DFT results

formula	case	functional	remark	core-level O 1s binding-energy shift (relative to its element's mean in the defect-free film) [eV]
InGaZnO₄ (amorphous, quench rate = 270 K/ps)	O atom (neighbours Ga at 1.85 Å (which has 4 O), Ga at 1.90 Å (4 O), Ga at 1.98 Å (5 O)), no defects, quench #6	HSE06 ΔSCF on r²SCAN geometries	not checked against measurements; a learned potential made the glass	0.31